First-principles data

Within DFT (r2SCAN), ZrTa2C3 (space group Immm, #71) is found to have a relative width of the superconducting gap distribution on the Fermi surface (r2SCAN functional) of 29 %, a clean-limit coherence length (r2SCAN) of 106 nm, a clean-limit London penetration depth (r2SCAN) of 38 nm, a r2SCAN product λ⟨ω²⟩ of EPC constant and mean square phonon frequency of 1211 meV² and a logarithmic moment ω_log of the Eliashberg spectral function at the r2SCAN level of 24.5 meV. Within DFT (r2SCAN), Sc3SbSe2 (space group P-3m1, #164) is found to have a relative width of the superconducting gap distribution on the Fermi surface (r2SCAN functional) of 62 %, a clean-limit coherence length (r2SCAN) of 299 nm, a clean-limit London penetration depth (r2SCAN) of 60 nm, a r2SCAN product λ⟨ω²⟩ of EPC constant and mean square phonon frequency of 166 meV² and a logarithmic moment ω_log of the Eliashberg spectral function at the r2SCAN level of 15.6 meV.